Simulation summary

crystal; symmetry; system; theory; DOS near E_F (about ±0.2 eV) [states/eV per atom]
(110) AgTi surface; P4/nmm, #129; 6.0 Å thick layer; WC; 1.206